Zr$_2$Ga (I4/mcm) (at the lattice parameters of Zr$_2$Ni) was studied in GGA-PBEsol, where its ρ(300 K) equals 28.3 μΩ cm.